With BEEF-vdW, we obtain for ordered Mg₀.₇₅Zn₀.₂₅O [Imm2, orthorhombic] (8 GPa) a computed band gap Eg of 2.81 eV.
With HSE03, we obtain for Ga1 Pd1 Sn1 [F4̄3m, cubic] (same cell size and shape as PdAlSn) a computed band gap Eg of 0.00 eV.